Computed values

| formula | space group | case | method | e²qQ/h of ²⁷Al [MHz] | Voronoi atomic spin population ρ [electrons] |
|---|---|---|---|---|---|
| alpha-Al2O3 | R-3c | C on O's site, charge -1, spin 1/2, about C2 symmetry, nucleus: Al with 6 O at 1.86 to 1.96 Å, 4.67 Å from the atom with the most spin, mean of 2 alike | r2SCAN on HSE06 geometries | 1.58 | 0.004 |